Computed values

| crystal | space group | system | method | result |
|---|---|---|---|---|
| Pd2Ni3 | C2/m | (100) surface, 11.0 Å film | EAM (force field) | surface energy per unit area 1.83 J/m2 |
| CaCu5 | P6/mmm | - | r²SCAN | V/N 14.8 Å³ per atom |
| corundum-type Ti2O3 | R-3c | (0001) surface, 9.3 Å film | WC | surface energy per unit area 1.97 J/m2 |
| B1 aluminium nitride | - | (0 0 1) facet, film thickness 4.0 Å | r²SCAN | average nearest-neighbour interatomic distance 2.019 Å; slab thickness between the outermost nuclei 2.111 Å; smallest interatomic separation 2.019 Å |